Q: What does MACE-MPA-0 (machine-learned potential) give for GaTlSeTe (No. 127)?
A: The frequency of the highest optical mode at Γ in the computed cell is 230.4 cm-1 and the total energy with respect to the Fmmm-ordered phase is -8.106 meV/atom.